First-principles data

Crystal; Space group; Case; Method; Result
C₁₆H₁₁BrO; P2₁/c; under 1.5 GPa; HSE06+D3; "theoretical lowest direct band-gap energy E_dir 2.610 eV; orientationally averaged effective hole mass (harmonic average) 3.104 mₑ"
Ni₂ZrSb; Fm-3m; -; SevenNet-0 (machine-learned potential); formation enthalpy -0.42 eV atom⁻¹